Simulation summary

PtTa [Cmcm]
functional: PBE
shear modulus G: 56.3 GPa
elastic modulus (E): 156 GPa

InAuTb [P6_3mc]
functional: r2SCAN
shear modulus G: 32 GPa
elastic modulus (E): 85 GPa